Computed values

Compound	Space group	System	Functional	Remark	Result	expt.
Ti3Mo3Al11Ga	Cm	far pair	DFT-LDA	doubtful: the cells may differ in a second way, such as a distortion that only some of them made, so their differences needn't come from the stated change	DOS within ~0.4 eV of EF 0.623 states/eV per atom	-
AgTeSe2	I4/mmm	-	PET-OMAD-S (machine-learned potential)	-	Debye temperature (elastic) 196.6 K	-
WMn2B4	Immm	(010) surface, 4.6 Å film	DFT (PBE)	-	total magnetic moment per atom 0.55 μ_B/atom	-
rutile molybdenum dioxide	P42/mnm	(100) face, 11.7 Å slab	DFT (PBE)	-	specific surface energy 1.17 J/m²	-
Li3SbSe3	R-3	-	HSE03	-	calculated electronic band gap 2.14 eV	-
LiAgCl2	P4/mmm	(110) surface, 8.0 Å film	HSE06@PBE	-	calculated electronic band gap 2.86 eV	-
Hg2SSe	P3m1	bismuth replacing sulfur (Bi(S)) (site 1 of 2), 1 of 8 replaced	AM05	doubtful: it includes the strain energy of another functional's geometry	substitution energy E_sub 1.40 eV	-
In6N2As3Sb	P3m1	neutral vacant arsenic site (Va(As)) (site 3 of 3), calculated in a cell of 36 atoms	DFT-LDA	doubtful	total spin magnetic moment of the cell 0.335 Bohr magnetons; largest local spin magnetic moment μ_spin 0.042 Bohr magnetons	-
magnesium zinc oxide Mg4ZnO5	I4/mmm	-	DFT (PBEsol)	-	lattice parameter a 2.988 angstrom; unit cell dimension c 21.11 angstrom; density ρ 4.276 g/cc; mean distance to the closest neighbouring atom 2.101 angstrom; separation of the closest pair of atoms 2.095 angstrom	-
Si6Ge5Sn	P3m1	-	GFN1-xTB (tight binding)	-	bulk modulus 74 GPa	-
indium gallium antimonide In2Ga3Sb5	C2	-	DFT (PBEsol)	-	calculated HOMO-LUMO gap 0.000 eV	-
ZrO2 (zirconium dioxide)	-	(001)-oriented slab, ~14 Å thick, outermost O replaced by S	vdW-DF-cx	-	conduction band minimum below the vacuum level 4.58 eV	-
SnSi2S5O	P1	-	PBE+D3	-	alloy formation enthalpy from the C2 parent compounds SnSi2O6 and SnSi2S6 -8.217 meV atom⁻¹	-
SnHfGe2	R3m	(11-20) surface, 8.7 Å film	DFT (PBE)	doubtful: the cells may differ in a second way, such as a distortion that only some of them made, so their differences needn't come from the stated change	specific surface energy -0.23 J/m²	-
Ga2InP2As	Imm2	(100) face, 8.1 Å slab	DFT (PBE)	-	conduction band minimum below the vacuum level 3.87 eV	-
rock-salt lutetium bismuthide	-	(001) face, 9.3 Å slab	DFT (PBE)	-	specific surface energy 0.49 J/m²	-
Ti2Cl3Br3	Cm	-	PBE+D3(BJ)	-	calculated electronic band gap 0.00 eV	-
KMgP	P4/nmm	neutral K vacancy, 24-atom cell	DFT (PBEsol)	doubtful: the moment doesn't fit the electron count, so bands are partly filled on this k-mesh	total spin magnetic moment of the cell 0.520 Bohr magnetons; largest local spin magnetic moment μ_spin 0.049 Bohr magnetons	-
indium gallium aluminum arsenide In2GaAl2As5	Cm	(010) face, 4.1 Å slab	DFT (PBEsol)	-	mean distance to the closest neighbouring atom 2.445 angstrom; geometric slab thickness excluding atomic radii 2.825 angstrom; separation of the closest pair of atoms 2.399 angstrom	-
NaH2As3O9	P-1	neutral vacant arsenic site (Va(As)) (site 1 of 3), calculated in a cell of 30 atoms	r2SCAN meta-GGA	-	total spin magnetic moment of the cell 3 Bohr magnetons; largest local spin magnetic moment μ_spin 0.871 Bohr magnetons	-
MnP-type nickel monosilicide	-	(001) face, 5.6 Å slab	DFT (PBE)	-	DOS within ~0.2 eV of EF 0.612 states/eV per atom	-
Al13Os4	C2/m	-	r2SCAN meta-GGA	-	DOS within ~0.4 eV of EF 0.230 states/eV per atom	-
Mo3WS6Se2	Pmm2	bromine replacing selenium (Br(Se)), 1 of 4 replaced	DFT (PBE)	doubtful: it includes the strain energy of another functional's geometry	substitution energy E_sub 1.18 eV	-
zinc-blende InP	F-43m	(110) surface, 16.6 Å film	HSE06@PBE	-	calculated electronic band gap 1.68 eV	bulk InP (zincblende, F-43m): band gap = 1.34 eV (300 K, direct)